Computed values

reaction MoO2Br2(g) + 3 SiH4(g) → Mo(s) + SiBr2(g) + 2 SiO(g) + 6 H2(g) by ωB97M-V with measured sublimation enthalpies (remark: this method missed its lab check) -> reaction enthalpy ΔH at T = 298 K 1.33 eV
reaction Ru(C6H6)(chd)(g) + 12 O2(g) → Ru(s) + 12 CO2(g) + 7 H2(g), chd: 1,3-cyclohexadiene by CCSD(T) with measured sublimation enthalpies -> reaction enthalpy ΔH at T = 298 K -51.77 eV
reaction NiCp(NO)(g) + 2 SiH3Cl(g) → NiSi2(s) + 5/2 C2H2(g) + 2 H2(g) + NO(g) + 2 HCl(g) by ωB97M(2) with measured sublimation enthalpies and rev-vdW-DF2's formation energy of the solid (remark: the same calculation in ωB97M-V missed its lab check) -> reaction enthalpy ΔH at T = 298 K 6.01 eV
reaction Rh(EtCp)(cod)(g) + 81/2 H2O2(g) → Rh(s) + 15 CO2(g) + 51 H2O(g), cod: 1,5-cyclooctadiene by ωB97M(2) with measured sublimation enthalpies (remark: the same calculation in ωB97M-V missed its lab check) -> reaction enthalpy ΔH at T = 298 K -133.47 eV
reaction of MoO2Cl2(g) with 2 Si2Cl6(g) and 5 H2(g) to give MoSi2(s), 2 SiCl3OH(g) and 8 HCl(g) by ωB97M-V with measured sublimation enthalpies and rev-vdW-DF2's formation energy of the solid (remark: this method missed its lab check) -> reaction enthalpy ΔH at T = 298 K -0.40 eV
reaction Ir(CH2CHCHCH2)Cp(g) + 121/12 O2(g) → Ir(s) + 9 CO2(g) + 10/3 H2(g) + 13/6 H2O(g) by CCSD(T) with measured sublimation enthalpies -> reaction enthalpy ΔH at T = 298 K -44.99 eV
reaction 8 AlH3(N(CH3)3)(g) + RuCl2(CO)3(g) → RuAl6(s) + 2 AlCl(g) + 8 N(CH3)3(g) + 3 CO(g) + 12 H2(g) by CCSD(T) with measured sublimation enthalpies and rev-vdW-DF2's formation energy of the solid -> reaction enthalpy ΔH at T = 298 K 0.51 eV